{"compound": "IrF₃ adsorbate on Ir(100)", "method": "optB88-vdW//rev-vdW-DF2", "remark": "the same calculation in rev-vdW-DF2 missed its lab check", "adsorption energy (negative values indicate binding) [eV]": -4.47, "formation energy referenced to solid Ir and gas-phase HF and H₂ [eV]": 0.76}